With r²SCAN, we obtain for tetragonal BaSr2Sc2O6 (I4/mmm) an energy of formation of -3.34 eV/atom.
With PET-OMat-S (machine-learned potential), we obtain for tetragonal Hf5RuZn4 (P4/mmm) an energy of formation of -0.31 eV/atom.
With BEEF-vdW, we obtain for Y3ScPd8Cu4 (Immm) (remark: doubtful: it includes the strain energy of another functional's geometry) an energy of formation of -0.64 eV/atom.
Calculations on ZnCd4Se4S (I-4) with r²SCAN yield an energy of formation of -0.78 eV/atom.
Calculations on monoclinic Pd6Cu6InSn2 (C2/m) with r²SCAN yield an energy of formation of -0.25 eV/atom.
With r2SCAN+rVV10, we obtain for monoclinic Ge2SbSe3 (P21/m) an energy of formation of -0.15 eV/atom.
Calculations on In2Al10P4Bi3As5 (P1) with r²SCAN (remark: doubtful: it includes the strain energy of another functional's geometry) yield an energy of formation of -0.41 eV/atom.
With GGA-PBEsol, we obtain for orthorhombic Ba4ZnO (Cmcm) an energy of formation of -0.89 eV/atom.
With GGA-PBEsol, we obtain for NaBaScSi2O7 (P21/m) an energy of formation of -3.02 eV/atom.
Calculations on monoclinic In3GaAl8As12 (Cm) with HSE (remark: doubtful: it includes the strain energy of another functional's geometry) yield an energy of formation of -0.55 eV/atom.
With OFR2, we obtain for hexagonal TiHf5Zr3 (P-62m) an energy of formation of 0.04 eV/atom.
Calculations on tetragonal CaPd2Au4 (I4/mmm) with LDA (remark: doubtful: it includes the strain energy of another functional's geometry) yield an energy of formation of -0.41 eV/atom.
Calculations on Li2Cd2Ag (P4/m) with LDA (remark: doubtful: it includes the strain energy of another functional's geometry) yield an energy of formation of -0.24 eV/atom.
Calculations on hexagonal Ti2Co3Si (P63/mmc) with HSE (remark: doubtful: it includes the strain energy of another functional's geometry) yield an energy of formation of -0.27 eV/atom.
With LDA, we obtain for Tl3AsSe2S (Cm) (remark: doubtful: it includes the strain energy of another functional's geometry) an energy of formation of -0.22 eV/atom.
With LAK, we obtain for tetragonal Mg3Ge2 (P4/mbm) (remark: doubtful: it includes the strain energy of another functional's geometry) an energy of formation of -0.03 eV/atom.